GaAlNP (#25), (001)-plane biaxial strain: +2%, cell clamped out of plane
functional: DFT (LDA)
remark: doubtful
density of states N(E) averaged over approximately E_F ± 0.2 eV: 0.030 states/eV per atom

WNbSi2 (#26)
functional: DFT-PBEsol
density of states N(E) averaged over approximately E_F ± 0.2 eV: 0.693 states/eV per atom

SiH4 (silicon tetrahydride) (#63)
functional: RPBE
density of states N(E) averaged over approximately E_F ± 0.2 eV: 0.125 states/eV per atom

NbN (niobium(III) nitride) (#186)
functional: DFT-PBE
density of states N(E) averaged over approximately E_F ± 0.2 eV: 0.292 states/eV per atom
mean carrier speed at the Fermi energy: 3.100 10⁵ m/s

PtSn4 (#68), +3% [001] uniaxial strain
functional: MS2
density of states N(E) averaged over approximately E_F ± 0.2 eV: 0.298 states/eV per atom

NbSbBr (#160), at the lattice parameters of NbSbCl
functional: optB88-vdW
density of states N(E) averaged over approximately E_F ± 0.2 eV: 0.577 states/eV per atom
mean carrier speed at the Fermi energy: 3.970 10⁵ m/s

La2Au3Sb (#25), biaxial ε_∥ = +1%, (001) plane
functional: DFT-PBEsol
density of states N(E) averaged over approximately E_F ± 0.2 eV: 0.543 states/eV per atom

AlCrCSi (#160), at a pressure of 6 GPa
functional: DFT-PBE
density of states N(E) averaged over approximately E_F ± 0.2 eV: 0.601 states/eV per atom
mean carrier speed at the Fermi energy: 2.620 10⁵ m/s
near-E_F spin polarization: 2.38 %
maximum spin magnetic moment on a single atom: 0.506 μB